Ca2NiN2 (space group I4/mmm), +1.2% shear strain between [001] and [110] by HSEsol -> magnetic moment 0.0 μB per atom
PdNi5 (space group C2/m), spins alternating (010) planes by PBEsol -> magnetic moment 0.0 μB per atom
Rb₂CoF₄ (space group I4/mmm), uniaxial strain ε = +2% along [110] by r2SCAN-L -> magnetic moment 0.4 μB per atom
CaRuPb₂O₆ (space group R3), R3 ordering, 43% unlike pairs by PBEsol -> magnetic moment 0.2 μB per atom
Mn₂Au₁₀AlIn (space group I4/mmm), AFM, alternating (101) planes by AM05 -> magnetic moment 0.0 μB per atom
Ni₈Zn (space group I4/mmm) by SCAN+rVV10 -> magnetic moment 0.5 μB per atom
ScMn3S4 (space group R-3m) by r²SCAN -> magnetic moment 0.0 μB per atom
MnFe₇ (space group I4/mmm) by r²SCAN -> magnetic moment 2.1 μB per atom
CsNpAgS₃ (space group Cmcm), +3.6% biaxial (001) strain at constant perpendicular cell length by vdW-DF2 -> magnetic moment 0.5 μB per atom
Ta2CoPt2CuAl2 (space group P-4m2) by PBEsol -> magnetic moment 0.1 μB per atom
SmFeGa (space group P4/nmm), keeping the SmFeSi lattice by PBEsol -> magnetic moment 2.5 μB per atom
EuSrTi₂O₆ (space group I4̄2m), under 6 GPa by mBEEF -> magnetic moment 0.7 μB per atom